DFT results

Phosphorus at the sulfur position (P_S) (next to 2 Ca and 4 Sn) in calcium tin sulfide CaSn3S4 [Cmmm] (on 1 of 16 sublattice sites) was studied in DFT-LDA, where its substitution energy equals 1.55 eV.
Within rev-vdW-DF2, gallium at the tin position (Ga_Sn) in Zr-Ir-Sn compound ZrIrSn [P-62c] (on 1 of 12 sublattice sites) is found to have a density of states within about 0.4 eV of the Fermi energy of 0.390 states/eV per atom.
Within r2SCAN meta-GGA, the Mn-Fe-Co-Al compound Mn4Fe3CoAl4 [I4mm] (remark: doubtful: the cell isn't fully relaxed) is found to have a computed bandgap of 0.00 eV.
Within DFT (PBEsol), the (101) surface of scandium niobium silicide Sc2NbSi2 [P4/mbm] (13.0 Å thick layer) is found to have an E_surf of 2.11 J m⁻².